trigonal In5AlP4As2 in P3m1, No. 156, fixed In5AlP4Sb2 cell / r2SCAN / mean nearest-neighbour distance 2.592 Å / average nearest-neighbor distance at the 4-coordinate As site 2.671 Å
Ga6P3As2Sb in P-4m2, on the lattice of In6P3As2Sb / r2SCAN / mean nearest-neighbour distance 2.611 Å / average nearest-neighbor distance at the 4-coordinate Ga site 2.635 Å
tetragonal BaPdSnSi2 in I4mm, No. 107, fixed BaPdGeSi2 cell / r2SCAN / mean nearest-neighbour distance 2.659 Å / average nearest-neighbor distance at the 5-coordinate Sn site 2.713 Å
hexagonal InGaSSe in P6_3mc, No. 186, strained +0.75% in shear between [1-100] and [0001] / HSE06+D3 / mean nearest-neighbour distance 2.491 Å / minimum first-shell distance around Se 2.587 Å / largest Se–ligand distance in the first coordination shell 2.588 Å
monoclinic SrAs3 in C2/m, No. 12, fixed SrP3 cell / r2SCAN / mean nearest-neighbour distance 2.540 Å / average distance from the As site to its first coordination shell 2.384 Å
rhombohedral VSiC2 in R3m, No. 160, fixed MoSiC2 cell / r2SCAN / mean nearest-neighbour distance 1.926 Å / average nearest-neighbor distance at the 4-coordinate V site 2.004 Å
MoNi2Al in P4/mmm, on the lattice of MoRu2Al / r2SCAN / mean nearest-neighbour distance 2.595 Å / average nearest-neighbor distance at the 14-coordinate Ni site 2.802 Å
monoclinic RbBe2F5 in C2, No. 5, strained +4.5% in shear between [010] and [100] / r2SCAN / mean nearest-neighbour distance 1.679 Å / minimum first-shell distance around F 1.488 Å / largest F–ligand distance in the first coordination shell 1.579 Å
hexagonal LiSrP in P6_3/mmc, No. 194, fixed LiBaP cell / r2SCAN / mean nearest-neighbour distance 2.867 Å / average nearest-neighbor distance at the 12-coordinate Sr site 3.396 Å
trigonal TiPtSe3Te in P3m1, No. 156, fixed HfPtSe3Te cell / r2SCAN+D3(BJ) / mean nearest-neighbour distance 2.598 Å / average nearest-neighbor distance at the 6-coordinate Ti site 2.615 Å
orthorhombic Y2Si3 in Fdd2, No. 43, fixed Sc2Si3 cell / r2SCAN / mean nearest-neighbour distance 2.547 Å / average nearest-neighbor distance at the 9-coordinate Y site 2.877 Å
rhombohedral Al2B4N5Sb in R3, No. 146, fixed Al2B4N5As cell / r2SCAN / mean nearest-neighbour distance 1.643 Å / average nearest-neighbor distance at the 3-coordinate Sb site 2.117 Å
tetragonal Y2NiMg in P4/mmm, No. 123, fixed Y2NiZn cell / PBEsol / mean nearest-neighbour distance 2.911 Å / average nearest-neighbor distance at the 14-coordinate Mg site 3.238 Å
CaSF in C2/m, on the lattice of BaSF / HSE06 / mean nearest-neighbour distance 2.358 Å / average nearest-neighbor distance at the 4-coordinate Ca site 2.496 Å
orthorhombic SrO4Br2 in Ccce, No. 68, fixed SrO4Cl2 cell / HSE06+D3 / mean nearest-neighbour distance 1.834 Å / average nearest-neighbor distance at the 2-coordinate Br site 1.709 Å
hexagonal NiCu2Sn2 in P-6m2, No. 187, fixed PdCu2Sn2 cell / r2SCAN / mean nearest-neighbour distance 2.600 Å / average nearest-neighbor distance at the 11-coordinate Ni site 2.752 Å
orthorhombic Hg4ZnSe2Te3 in Imm2, No. 44, strained +4.5% in shear between [001] and [010] / r2SCAN / mean nearest-neighbour distance 2.701 Å / minimum first-shell distance around Te 2.644 Å / largest Te–ligand distance in the first coordination shell 2.852 Å
rhombohedral CdZnSn2O6 in R3, No. 146, fixed CoZnSn2O6 cell / HSE06 / mean nearest-neighbour distance 2.022 Å / average nearest-neighbor distance at the 6-coordinate Cd site 2.284 Å
tetragonal HfZrCu2 in P4mm, No. 99, fixed HfZrAg2 cell / r2SCAN / mean nearest-neighbour distance 2.837 Å / average nearest-neighbor distance at the 14-coordinate Cu site 3.083 Å
TiCu5 in Cmmm, on the lattice of TiPt5 / r2SCAN / mean nearest-neighbour distance 2.755 Å / average nearest-neighbor distance at the 12-coordinate Cu site 2.778 Å
orthorhombic FeC4O4 in Ibam, No. 72, fixed RuC4O4 cell / r2SCAN+rVV10 / mean nearest-neighbour distance 1.216 Å / average nearest-neighbor distance at the 4-coordinate Fe site 1.794 Å
monoclinic VNi in P2/m, No. 10, fixed VRh cell / r2SCAN / mean nearest-neighbour distance 2.531 Å / average distance from the Ni site to its first coordination shell 2.700 Å
tetragonal YCo2P2 in I4/mmm, No. 139, ε_biax = -2.4% in the (100) plane, all other strains zero / r2SCAN / mean nearest-neighbour distance 2.333 Å / minimum first-shell distance around Co 2.186 Å / largest Co–ligand distance in the first coordination shell 2.215 Å
Rb2PdSe2 in Immm, on the lattice of Cs2PdSe2 / r2SCAN / mean nearest-neighbour distance 2.976 Å / average nearest-neighbor distance at the 17-coordinate Rb site 4.036 Å
rhombohedral GeSiC2 in R3m, No. 160, fixed TiSiC2 cell / r2SCAN / mean nearest-neighbour distance 1.944 Å / average nearest-neighbor distance at the 4-coordinate Ge site 1.998 Å
tetragonal Hf2Mn in I4/mmm, No. 139, fixed Ta2Mn cell / r2SCAN / mean nearest-neighbour distance 2.621 Å / average nearest-neighbor distance at the 14-coordinate Hf site 2.924 Å
rhombohedral Sn3TeSe5 in R3, No. 146, ε_biax = +1.5% in the (0001) plane, all other strains zero / r2SCAN+rVV10 / mean nearest-neighbour distance 2.749 Å / minimum first-shell distance around Sn 2.727 Å / largest Sn–ligand distance in the first coordination shell 2.920 Å
LiVTe2 in P63/mmc, +2% biaxial strain in the (0001) plane, other dimensions held / HSE06 / mean nearest-neighbour distance 2.767 Å / minimum first-shell distance around Te 2.711 Å / largest Te–ligand distance in the first coordination shell 2.935 Å
rhombohedral InS in R3m, No. 160, fixed InSe cell / r2SCAN+D3(BJ) / mean nearest-neighbour distance 2.566 Å / average nearest-neighbor distance at the 3-coordinate S site 2.566 Å
trigonal HfSn2S5Se in P3m1, No. 156, fixed HfTi2S5Se cell / r2SCAN+D3(BJ) / mean nearest-neighbour distance 2.528 Å / average nearest-neighbor distance at the 6-coordinate Sn site 2.546 Å
V6Mo3MnCr2 in Cmmm, +2.4% uniaxial strain along [010], other dimensions held / r2SCAN / mean nearest-neighbour distance 2.557 Å / minimum first-shell distance around Mn 2.537 Å / largest Mn–ligand distance in the first coordination shell 2.574 Å
wurtzite MgTe, ε_biax = +1.5% in the (0001) plane, all other strains zero / r2SCAN / mean nearest-neighbour distance 2.823 Å / minimum first-shell distance around Te 2.823 Å / largest Te–ligand distance in the first coordination shell 2.828 Å